DFT results

Hf2TiTe6 [P-3m1], Se substituting for Te (site 1 of 3), 1 in 24 by rev-vdW-DF2 (remark: doubtful: it includes the strain energy of another functional's geometry) → substitution energy -0.77 eV
BaZrAs2O8 [C2/m], Sn substituting for As, 1 in 8 by LDA (remark: doubtful: it includes the strain energy of another functional's geometry) → substitution energy 2.00 eV
monoclinic Ga<sub>7</sub>AlP<sub>3</sub>As<sub>5</sub> [Cm], S<sub>P</sub> defect (site 3 of 3), 1/6 substitution by r²SCAN (remark: doubtful) → substitution energy 0.58 eV
tetragonal Be<sub>12</sub>Fe [I4/mmm], Pt<sub>Fe</sub> defect, 1/4 substitution by HSE06 → substitution energy -2.69 eV
Cd4HgS4Se [P1], As substituting for S (site 4 of 4), 1 in 12 by AM05 (remark: doubtful: it includes the strain energy of another functional's geometry) → substitution energy 1.98 eV
orthorhombic ordered BaS<sub>0.2</sub>Se<sub>0.8</sub> [Immm], Cl<sub>Se</sub> defect (site 2 of 2), 1/20 substitution by r²SCAN → substitution energy 0.08 eV
tetragonal NbCrPt<sub>6</sub> [P4/mmm], vanadium substituting for Cr, 1/4 substitution by PET-OMat-S (machine-learned potential) → substitution energy -0.53 eV
MoSi2-type Au2Al [I4/mmm], Pt substituting for Al, 1 in 9 by r²SCAN (remark: doubtful: it includes the strain energy of another functional's geometry) → substitution energy 1.11 eV
triclinic Mg<sub>2</sub>In<sub>4</sub>Ga [P1], Sn<sub>In</sub> defect (site 8 of 8), 1/16 substitution by MACE-MPA-0 (machine-learned potential) → substitution energy -0.01 eV
cubic Cr [Im-3m], vanadium substitutional, 1/32 substitution by PBEsol → substitution energy -0.36 eV
orthorhombic HfCoSi [Pnma], W<sub>Hf</sub> defect, 1/8 substitution by MS-PBEl (remark: doubtful: it includes the strain energy of another functional's geometry) → substitution energy 1.18 eV
hexagonal ZrP [P6<sub>3</sub>/mmc], Sb<sub>P</sub> defect (site 1 of 2), 1/16 substitution by PBEsol → substitution energy 2.69 eV
cubic Ti<sub>3</sub>Sn [Pm-3m], Al<sub>Sn</sub> defect, 1/8 substitution by optPBE-vdW → substitution energy -0.04 eV
cubic Pt<sub>3</sub>Al, Sn<sub>Al</sub> defect, 1/8 substitution by MACE-MPA-0 (machine-learned potential) → substitution energy 1.24 eV
Mn2CoAl [F-43m], Hf substituting for Mn (next to 4 Co and 4 Mn), 1 in 16 by r²SCAN → substitution energy -0.33 eV
CuAlTe2 [I-42d], Ta substituting for Al, 1 in 8 by PET-OMat-S (machine-learned potential) → substitution energy 2.66 eV